DFT results

Compound, Symmetry, Case, Method, Remark, Result, observed
ordered CdS0.5Se0.5, "P4/nmm, #129", "(100)-oriented surface, thickness t = 8.0 Å", LDA, -, VBM depth below vacuum 5.6 eV, -
Bi3TlK2S6, "C2/m, #12", -, r²SCAN, -, formation energy -0.8 eV/atom, -
Ba3P4, "Fdd2, #43", "(010)-oriented surface, thickness t = 18.3 Å", PBE+D4, -, VBM depth below vacuum 2.7 eV, -
ordered W0.5Mo0.5S2, "P-6m2, #187", "neutral sulfur vacancy (next to 3 W), 24 atoms per supercell, pure elements as reference", PBE+D3(BJ), -, defect formation enthalpy ΔH_f 3.4 eV, -
monoclinic InSe, C2/m, -, PBE+D3(BJ), -, lattice parameter along the a axis 11.88 Å; cell parameter along the b axis 4.136 Å; unit-cell parameter c 4.497 Å; density 6.235 g/cm³; mean nearest-neighbor separation 2.686 Å; lattice parameter β (conventional cell) 110.8 °, InSe (phase not stated): density 5.55 g/cm³
β-Si3N4, -, "neutral silicon self-interstitial, 28-atom simulation cell, N-rich chemical potentials", PBEsol, -, defect formation enthalpy ΔH_f 8.9 eV, -
CuTi2, "I4/mmm, #139", "(001)-oriented surface, thickness t = 21.2 Å", PBEsol, -, E_vac − E_F 4.1 eV, -
Al2BN3, Cmc21, "(100) surface, 13.4 Å film", PBE0@PBE, -, calculated band gap E_g 4.7 eV, -
TlYS2, R-3m, "(11-20) surface, 4.0 Å film", HSE06@PBE, -, calculated lowest direct band-gap energy E_dir 3.366 eV, -
AuCu, "C2/m, #12", "(010)-oriented surface, thickness t = 9.6 Å", PBE, -, surface energy per unit area 1.1 J m-2, -
Zr2Al, I4/mcm, -, PBE, -, mean atomic volume 21 Å^3/atom, -
GaMgN, "P4/nmm, #129", "(100)-oriented surface, thickness t = 4.8 Å", SevenNet-l3i5 (machine-learned potential), -, surface energy per unit area 0.9 J m-2, -
ordered Zr0.25Ti0.75O2, "Cmmm, #65", "(010)-oriented surface, thickness t = 9.8 Å", rigid-ion Morse (force field), -, surface energy per unit area 1.9 J m-2, -
SnNbS3Se, "Cm, #8", "ultrathin sheet, 1 ML", rVV10, -, VBM depth below vacuum 5.8 eV, -
Cr3HfN4, "Pm-3m, #221", "zirconium-for-chromium substitution, sublattice concentration 1/12", PBEsol, not the ground state, spin polarization near the Fermi level 34.27 %; maximum site-projected spin moment 2.312 μ_B, -
ZrHfSr2O6, "I4/m, #87", -, LDA, doubtful, directionally averaged hole effective mass (harmonic mean) 2.381 m0, -
corundum-type Ti2O3, "R-3c, #167", "(0001)-oriented surface, thickness t = 4.7 Å", LDA, -, N(E) within ~0.2 eV of E_F 0.641 states/eV per atom, -
GaLiCl4, "C2/m, #12", "ultrathin sheet, 1 ML", LDA, -, EA 4.9 eV, -
La2BaCl8, "C2/m, #12", "(100)-oriented surface, thickness t = 8.4 Å", PBEsol, -, EA 3.4 eV, -
ordered PbTe0.5S0.5, "P4/mmm, #123", -, PET-OMat-S (machine-learned potential), -, mean atomic volume 32 Å^3/atom, -
Sc3Al2N5, Immm, "(010) surface, 8.9 Å film", PBEsol, doubtful: it includes the strain energy of another functional's geometry, surface energy per unit area 1.2 J m-2, -
ordered Zr0.25Ti0.75Si2, "Amm2, #38", "neutral titanium vacancy (site 2 of 2), 36 atoms per supercell, pure elements as reference", PBEsol, -, defect formation enthalpy ΔH_f 3.1 eV, -
TaHfSi4, "C2/m, #12", -, MACE-MPA-0 (machine-learned potential), -, Debye temperature (elastic) 469.0 K, -
Mg3SSeTe, "Imm2, #44", "(100)-oriented surface, thickness t = 8.5 Å", PBEsol, -, EA 3.4 eV, -